First-principles data

A Ga atom (bonded to 4 O; 3.64 Å from the defect) at an O vacancy holding one H (charge -1; as H on metal; the missing O was bonded to 2 In and 1 Zn; nearest metals In at 2.1 Å, In at 2.1 Å, Zn at 2.2 Å, Zn at 2.7 Å and Zn at 3.6 Å) in low-density a-InGaZnO$_{4}$ model with ρ = 4.75 g·cm⁻³ was studied in r²SCAN (remark: such values missed their lab check; a learned potential made the glass; metals trap two of the electrons, and in HSE06 such forms are almost never as stable as charge +1), where its quadrupole interaction constant C_Q of the ⁷¹Ga nucleus equals 16.2 MHz and its η$_{Q}$ equals 0.72.

A Ga atom (bonded to 5 O at 1.84 to 2.32 Å) in In-Ga-Zn oxide (amorphous, 1:2:1 metal atomic ratio) (defect-free, quenched sample 4) was studied in r²SCAN (remark: such values missed their lab check; a learned potential made the glass), where its quadrupole interaction constant C_Q of the ⁷¹Ga nucleus equals 25.7 MHz and its η$_{Q}$ equals 0.63.

A Ga atom (bonded to 4 O; 2.60 Å from the defect) at interstitial H (charge -1; as H on metal; nearest metals Zn at 1.7 Å, In at 2.1 Å, Zn at 2.3 Å, Ga at 2.6 Å and In at 3.2 Å) in In-Ga-Zn oxide (amorphous, 1:1:2 metal atomic ratio) was studied in LAK on r2SCAN geometries (remark: such values missed their lab check; a learned potential made the glass; usually not the lowest form at this charge), where its quadrupole interaction constant C_Q of the ⁷¹Ga nucleus equals -12.5 MHz.

Within r2SCAN with semicore states, a Ga atom (bonded to 4 O at 1.80 to 1.89 Å) in In-Ga-Zn oxide (amorphous, 2:2:1 metal atomic ratio) (defect-free, quenched sample 8) (remark: such values missed their lab check; a learned potential made the glass) is found to have a quadrupole interaction constant C_Q of the ⁷¹Ga nucleus of 21.7 MHz.

Within r²SCAN, a Ga atom (bonded to 4 O; to 5 O without the defect; 3.35 Å from the defect) at an O vacancy holding one H (charge -1; as H on metal; the missing O was bonded to 1 In, 1 Ga and 2 Zn; nearest metals Ga at 1.5 Å, In at 1.9 Å, Zn at 2.2 Å, In at 3.0 Å and In at 3.6 Å) in amorphous In-Ga-Zn oxide (In:Ga:Zn = 2:1:2) (remark: such values missed their lab check; a learned potential made the glass; metals trap two of the electrons, and in HSE06 such forms are almost never as stable as charge +1) is found to have a quadrupole interaction constant C_Q of the ⁷¹Ga nucleus of -20.4 MHz and a η$_{Q}$ of 0.43.

Within r²SCAN, a Ga atom (with a share of the trapped electrons; neighbours O at 1.85, 2.01 and 2.08 Å; nearest metal Zn at 2.57 Å; 1.59 Å from the defect) at an O vacancy holding one H (charge -1; as H on metal; the missing O was bonded to 1 In, 1 Ga and 1 Zn; nearest metals Zn at 1.5 Å, Ga at 1.6 Å, In at 2.4 Å, Ga at 3.1 Å and Zn at 3.3 Å) in In-Ga-Zn oxide (amorphous, 1:3:2 metal atomic ratio) (remark: such values missed their lab check; a learned potential made the glass; the structure isn't a minimum in HSE06; metals trap two of the electrons, and in HSE06 such forms are almost never as stable as charge +1) is found to have a quadrupole interaction constant C_Q of the ⁷¹Ga nucleus of -29.0 MHz and a η$_{Q}$ of 0.59.

Within HSE06 on r2SCAN geometries, a Ga atom (bonded to 4 O at 1.82 to 1.91 Å) (the lower in coupling of 2 such) in glassy Ga$_{2}$O$_{3}$ (defect-free, quenched sample 2) (remark: such values missed their lab check; a learned potential made the glass) is found to have a quadrupole interaction constant C_Q of the ⁷¹Ga nucleus of 12.9 MHz.

Within HSE06 on r2SCAN geometries, a Ga atom (bonded to 5 O; 3.05 Å from the defect) at an O vacancy holding two H (charge +2; as one H on metal and a hydroxyl; the missing O was bonded to 1 In and 3 Ga; nearest metals Ga at 1.9 Å, Ga at 2.2 Å, Ga at 2.3 Å, In at 2.5 Å and Ga at 3.6 Å) in In-Ga-O in the amorphous phase (In:Ga at. ratio 1:5) (remark: such values missed their lab check; a learned potential made the glass; the sign means little, as η is near 1) is found to have a quadrupole interaction constant C_Q of the ⁷¹Ga nucleus of 17.2 MHz.

A Ga atom (bonded to 5 O; 3.58 Å from the defect) at an O vacancy holding one H (charge +1; as H on metal; the missing O was bonded to 1 In and 2 Ga; nearest metals Ga at 1.8 Å, Ga at 2.2 Å, In at 2.5 Å, Ga at 2.8 Å and In at 3.6 Å) in amorphous In-Ga oxide (In:Ga = 1:1) was studied in LAK on r2SCAN geometries (remark: such values missed their lab check; a learned potential made the glass), where its quadrupole interaction constant C_Q of the ⁷¹Ga nucleus equals 13.9 MHz.